Calculated properties

When a (210) slab of BaSrBi3 (space group Pnna, #52) is calculated with r2SCAN+rVV10, the WF is 3.22 eV.